## InGa5PAs5 (P2, monoclinic), Te at the As position (Te_As) (site 3 of 3), 1 in 10
r²SCAN+D4 results
remark: doubtful
substitutional energy: 1.12 eV

## tetragonal PbTiO3 (P4mm, tetragonal), As at the Ti position (As_Ti), 1 in 8
WC results
remark: doubtful: it includes the strain energy of another functional's geometry
substitutional energy: 7.65 eV

## B2 VRu (Pm-3m, cubic), Pb at the vanadium position (Pb_V), 1 in 16
SevenNet-0 (machine-learned potential) results
substitutional energy: 2.13 eV

## TaMoS3Te (P2/m, monoclinic), In at the Mo position (In_Mo), 1 in 4
rVV10 results
substitutional energy: 3.02 eV

## nine-layer rhombohedral BaRuO3, N at the O position (N_O) (site 1 of 2), 1 in 18
MACE-MPA-0 (machine-learned potential) results
substitutional energy: 2.52 eV

## Hf2Zr2S3Se5 (P1, triclinic), Br at the Se position (Br_Se) (site 4 of 5), 1 in 10
optB88-vdW results
remark: doubtful: it includes the strain energy of another functional's geometry
substitutional energy: -0.42 eV

## SrPt2CuSi2 (P-3m1, trigonal), Ge at the Si position (Ge_Si), 1 in 8
r2SCAN results
substitutional energy: 0.34 eV

## La4Bi2AsN2 (C2/m, monoclinic), In at the Bi position (In_Bi), 1 in 6
HSE06 results
remark: doubtful: it includes the strain energy of another functional's geometry
substitutional energy: 0.59 eV

## Pb2SeTe (P2/m, monoclinic), S at the Se position (S_Se) (site 2 of 2), 1 in 6
MS0 results
remark: doubtful: it includes the strain energy of another functional's geometry
substitutional energy: 0.10 eV

## Mg2CdZnSe4 (P3m1, trigonal), Sb at the Cd position (Sb_Cd), 1 in 4
PBEsol results
substitutional energy: 2.54 eV

## Fe3B4 (Immm), S substituting for B (9-fold site), 1 in 20
PET-OMat-S (machine-learned potential) results
substitutional energy: 2.78 eV

## CaMgPt2Al2 (P-3m1, trigonal), Zn at the Al position (Zn_Al), 1 in 12
r2SCAN results
substitutional energy: 0.58 eV

## famatinite Cu3SbS4 (I-42m), Au substituting for Sb, 1 in 4
r²SCAN+D4 results
substitutional energy: 1.13 eV

## fergusonite YNbO4 (C2/c, monoclinic), Te at the Nb position (Te_Nb), 1 in 8
MACE-MPA-0 (machine-learned potential) results
substitutional energy: 6.32 eV

## rhombohedral Al4C3 (R-3m), Br substituting for C (5-fold site), 1 in 27
LDA results
remark: doubtful: it includes the strain energy of another functional's geometry
substitutional energy: 4.76 eV

## AgCd2GaS2Se2 (Cm, monoclinic), Te at the Se position (Te_Se) (next to 3 Cd and 1 Ga), 1 in 8
PBEsol results
substitutional energy: 0.65 eV

## Sr2Pd5Au5 (Pmmm, orthorhombic), Na at the Sr position (Na_Sr) (next to 6 Au and 12 Pd), 1 in 4
SCAN+rVV10 results
remark: doubtful: it includes the strain energy of another functional's geometry
substitutional energy: 2.43 eV

## V2Se (P4/nmm, tetragonal), Te at the Se position (Te_Se), 1 in 8
r²SCAN+D3(BJ) results
substitutional energy: 1.11 eV

## Y2Ir2O7 (Fd-3m), S substituting for O (next to 2 Ir), 1 in 28
HSE06 results
remark: doubtful: it includes the strain energy of another functional's geometry
substitutional energy: 2.92 eV

## InGaAsSb (P2221, orthorhombic), Se at the Sb position (Se_Sb), 1 in 8
LDA results
remark: doubtful: it includes the strain energy of another functional's geometry
substitutional energy: -0.39 eV

## D024 TiPt3, Sn at the Ti position (Sn_Ti) (site 2 of 2), 1 in 8
SCAN+rVV10 results
remark: doubtful: it includes the strain energy of another functional's geometry
substitutional energy: 2.83 eV

## SrAuP (P63/mmc, hexagonal), Ni at the Au position (Ni_Au), 1 in 8
HSE06 results
remark: doubtful: it includes the strain energy of another functional's geometry
substitutional energy: 0.02 eV

## Zr2Ti3NbN6 (P3m1, trigonal), Bi at the Zr position (Bi_Zr) (site 1 of 2), 1 in 8
PET-OMat-S (machine-learned potential) results
substitutional energy: 7.10 eV

## TiPd2 (I4/mmm, tetragonal), As at the Pd position (As_Pd), 1 in 18
PBEsol results
substitutional energy: -0.74 eV